First-principles data

1. TaZr2C2 (P63/mmc): PET-OMat-S (machine-learned potential) lowest optical phonon at the zone centre (negative if imaginary) -37.00 cm⁻¹